Simulation summary

## Ba2FeO6Ta (#123), ion: H, by: interstitial, directions: 1
a search for hops corrected in HSE06 (with a learned potential, which alone relaxed some or all structures) results
lowest barrier to long-range interstitial H migration with the HSE06 hybrid functional: 0.28 eV

## irarsite (IrAsS) (P213)
r²SCAN+rVV10 results
formation energy from the elements: -0.71 eV atom⁻¹

## Heusler Ru2TaAl (Fm-3m), temperature: 300, bands: hse06, doping: 20
Boltzmann transport with scattering in proportion to the density of states (r²SCAN's bands fitted to HSE06's, with spin-orbit coupling) results
Seebeck coefficient α with DOS-proportional scattering at an n-type carrier density of 10²⁰ cm⁻³ and 300 K: -37 μV/K
S (p = 10²⁰ cm⁻³, T = 300 K, τ⁻¹ ∝ DOS): 53 μV/K

## Ba2SeSi2 (#15), V(Se)[0] center
r²SCAN results
M_tot(with vacancy) − M_tot(pristine): 0.00 μB

## RbLa4InTe4 (P2/m), (10-2) surface
r²SCAN+rVV10 results
specific surface energy: 0.55 J/m^2

## α-Al2O3
r²SCAN, of the electrons alone, at long wavelengths results
Δn: 0.009
refr. index: 1.749
lab value: size of the birefringence 0.008 (corundum, single crystal, visible), refractive index 1.77 (sapphire, visible)

## Hf2MoSi2 (P4/mbm)
r²SCAN results
average volume per atom: 16.6 Å^3/atom

## NaRhSi (P4/nmm)
r²SCAN+rVV10 results
net spin moment: 0.00 μB/atom